* Ti2FeO5 in P-1, no. 2, N incorporated on the O sublattice (next to 2 Fe and 2 Ti), substituted fraction x = 1/20: r2SCAN+rVV10 (remark: doubtful) net spin moment of the cell 0.037 μB, largest spin moment on one atom 3.681 μB
* TaNb2CN2 in P3m1: DFT-HSE06 density of states within about 0.4 eV of the Fermi level 0.237 states/eV per atom
* Mg2Ge2PAs3 in P1, no. 1: PET-OMAD-S (machine-learned potential) volume 24 Å³/atom
* GaFe2Mn in Fm-3m, no. 225, (110) slab, thickness t = 4.0 Å: DFT-HSE06 (remark: not the ground state; doubtful: it includes the strain energy of another functional's geometry) surface energy 1.6 J/m2
* Hg2Cd2MgO5 in C2/m, no. 12: vdW-DF-C09 density of states within about 0.4 eV of the Fermi level 0.116 states/eV per atom
* YAP (AlYO3), Sn incorporated on the Al sublattice, substituted fraction x = 1/8: DFT-HSE06 calculated widest gap near the Fermi level 4.582 eV, calculated gap between filled and empty levels 1.192 eV, net spin moment of the cell 1 μB, largest spin moment on one atom 0.401 μB
* Ca2NiSn2 in C2/m, neutral Ni vacancy, 30-atom cell, from the pure elements: optB86b-vdW (remark: doubtful: it includes the strain energy of another functional's geometry) formation energy 1.0 eV
* MoP in P3m1, no. 156: rev-vdW-DF2 density of states within about 0.4 eV of the Fermi level 0.410 states/eV per atom
* ordered Zr0.5Ti0.5Ni2 in Cmmm, no. 65: DFT-PBEsol volume 13 Å³/atom
* Mg3Pt12Ge in P4/mmm, Cu substituting for Mg (site 1 of 2), 1 in 6: DFT-r2SCAN substitution energy 2.0 eV
* VCrRbCl6 in P312, no. 149: DFT-HSE06 volume 29 Å³/atom
* AlLiRb2H6 in Fm-3m, no. 225: DFT-r2SCAN volume 13 Å³/atom
* Fe2CoSn in F-43m, neutral Co-on-Sn antisite, 32-atom cell: DFT-r2SCAN density of states within about 0.4 eV of the Fermi level 0.669 states/eV per atom, spin polarisation near the Fermi level -51.19 %, net spin moment of the cell 55.53 μB, largest spin moment on one atom 3.066 μB
* Mn3MoCrV in I4/mmm, no. 139: DFT-r2SCAN (remark: doubtful: the cells may be in different spin or electronic states, so their differences needn't come from the stated change) volume 15 Å³/atom
* pyrite-type FeF2, Cu incorporated on the Fe sublattice, substituted fraction x = 1/16: DFT-r2SCAN substitution energy -2.3 eV
* Nb2Ti3C5 in C2/m, neutral Nb-on-Ti antisite (site 1 of 2), 30-atom cell: DFT-PBEsol density of states within about 0.4 eV of the Fermi level 0.301 states/eV per atom
* NiFeAs in P31m, no. 157, neutral vacant Fe site, supercell of 27 atoms: DFT-r2SCAN (remark: not the ground state) mean outward shift of the defect site's first shell of neighbours -0.029 Å, largest shift of a host atom 0.334 Å
* Cd2KCsSb2 in P-3m1, no. 164, (11-20) slab, thickness t = 7.2 Å: HISS electron affinity 3.0 eV
* Nb2NiS4Se2 in C2/m, no. 12, free-standing 2D crystal, 1 ML: SG4 work function 5.3 eV
* kesterite-type SnZnCu2Se4, Li incorporated on the Sn sublattice, substituted fraction x = 1/5: DFT-r2SCAN lattice constant a 5.656 Å, lattice constant c 11.40 Å, mean distance from the doped site to its 4 nearest neighbours 2.505 Å, change in volume per atom -1.307 %
* Sn2Au4Sb in P21/m, no. 11, Ga incorporated on the Au sublattice (7-fold site), substituted fraction x = 1/16: DFT-r2SCAN density of states within about 0.4 eV of the Fermi level 0.421 states/eV per atom
* Co3Fe4 in R-3m, no. 166, (0001) slab, thickness t = 11.3 Å: DFT-r2SCAN net magnetic moment 2.4 μB/atom
* 3R-CuLaO2, Na incorporated on the Cu sublattice, substituted fraction x = 1/8: BLYP (remark: doubtful: it includes the strain energy of another functional's geometry) substitution energy -1.1 eV
* ZnCd4MgTe6 in P3m1, no. 156: DFT-PBEsol formation energy -0.4 eV/atom
* Zr2ScMg in P4mm, no. 99, (110) slab, thickness t = 8.9 Å: HSE03 (remark: doubtful: it includes the strain energy of another functional's geometry) surface energy 1.4 J/m2
* SrAs2Se3S in P1, no. 1: DD-r2SCANH calculated band gap 2.0 eV
* Ni2PtRh in P4mm, no. 99, (110) slab, thickness t = 7.5 Å: DFT-PBEsol work function 5.3 eV
* ZnAu3Ba4 in Pmm2, no. 25, neutral Au antisite on the Zn site, supercell of 32 atoms: DFT-PBEsol density of states within about 0.4 eV of the Fermi level 0.729 states/eV per atom
* Al2Ni in I4/mmm, no. 139, (100) slab, thickness t = 10.0 Å: HSE03 work function 4.6 eV
* Zn3CdS2Te2 in P3m1, no. 156, (11-20) slab, thickness t = 8.3 Å: DFT-HSE06 surface energy 0.2 J/m2
* Ti8C2N in C2/m: DFT-r2SCAN lattice constant a 9.508 Å, lattice constant b 7.090 Å, lattice constant c 4.542 Å, density 4.567 g/cm³, mean distance to the nearest neighbour 2.064 Å, β of the conventional cell 90.71 °
* ordered Hg0.5Zn0.5Se in Pna21, no. 33: r2SCAN+D4 hole mass (harmonic mean over directions) 0.157 m_e